At the LAK on r2SCAN geometries level, a Zn atom (bonded to 4 O; 3.48 Å from the defect) at an O vacancy holding two H (charge +2; as one H on metal and a hydroxyl; the missing O was bonded to 2 Ga and 1 Zn; nearest metals Ga at 2.0 Å, Zn at 2.1 Å, Ga at 2.5 Å, Ga at 3.1 Å and In at 3.4 Å) in InGaZnO4 (amorphous) (remark: such values missed their lab check; a learned potential made the glass) shows a nuclear quadrupole coupling constant C_Q of ⁶⁷Zn of 15.3 MHz.
According to r2SCAN with semicore states, a Zn atom (bonded to 4 O at 1.88 to 2.07 Å) in amorphous In-Ga-Zn oxide (In:Ga:Zn = 5:1:6) (defect-free, quenched sample 4) (remark: such values missed their lab check; a learned potential made the glass) has a nuclear quadrupole coupling constant C_Q of ⁶⁷Zn of -27.5 MHz.
At the r2SCAN level, a Zn atom (bonded to 5 O; to 4 O without the defect; 3.85 Å from the defect) at an O vacancy holding two H (charge +2; as one H on metal and a hydroxyl; the missing O was bonded to 2 Ga and 1 Zn; nearest metals Ga at 1.8 Å, Zn at 1.9 Å, Ga at 2.0 Å, Ga at 3.2 Å and Ga at 3.4 Å) in amorphous In-Ga-Zn-O (In:Ga:Zn = 1:1:4) (remark: such values missed their lab check; a learned potential made the glass) shows a nuclear quadrupole coupling constant C_Q of ⁶⁷Zn of -18.4 MHz and a quadrupolar asymmetry parameter η_Q of 0.82.
According to r2SCAN, a Zn atom (bonded to 4 O; 3.10 Å from the defect) at an O vacancy holding one H (charge +1; as H on metal; the missing O was bonded to 2 In and 2 Zn; nearest metals In at 2.1 Å, In at 2.3 Å, Zn at 2.5 Å, Zn at 3.1 Å and In at 3.7 Å) in amorphous In-Ga-Zn-O (In:Ga:Zn = 2:1:2) (remark: such values missed their lab check; a learned potential made the glass) has a nuclear quadrupole coupling constant C_Q of ⁶⁷Zn of 25.9 MHz and a quadrupolar asymmetry parameter η_Q of 0.75.
According to HSE06 on r2SCAN geometries, a Zn atom (bonded to 3 O and 1 H; to 4 O without the defect; 1.80 Å from the defect) at an O vacancy holding one H (charge +1; as H on metal; the missing O was bonded to 1 Ga and 2 Zn; nearest metals Ga at 1.8 Å, Zn at 2.0 Å, Zn at 2.3 Å, Zn at 2.9 Å and Zn at 3.2 Å) in amorphous In-Ga-Zn-O (In:Ga:Zn = 5:1:3) (remark: such values missed their lab check; a learned potential made the glass) has a nuclear quadrupole coupling constant C_Q of ⁶⁷Zn of 22.0 MHz.
At the HSE06 on r2SCAN geometries level, a Zn atom (bonded to 4 O; 2.61 Å from the defect) at an O vacancy holding two H (charge +2; as one H on metal and a hydroxyl; the missing O was bonded to 4 In; nearest metals In at 1.9 Å, In at 2.2 Å, In at 2.3 Å, In at 2.3 Å and Zn at 3.5 Å) in amorphous InZnO_x (In/Zn = 1/1) (remark: such values missed their lab check; a learned potential made the glass) shows a nuclear quadrupole coupling constant C_Q of ⁶⁷Zn of -19.7 MHz.
According to r2SCAN, a Zn atom (bonded to 5 O; to 4 O without the defect; 3.79 Å from the defect) at an O vacancy (charge 0; the missing O was bonded to 3 In and 1 Zn; nearest metals Zn at 1.7 Å, In at 2.1 Å, In at 2.1 Å, In at 2.6 Å and In at 3.5 Å) in amorphous In-Ga-Zn-O (In:Ga:Zn = 2:1:1) (remark: such values missed their lab check; a learned potential made the glass) has a nuclear quadrupole coupling constant C_Q of ⁶⁷Zn of 17.2 MHz and a quadrupolar asymmetry parameter η_Q of 0.88.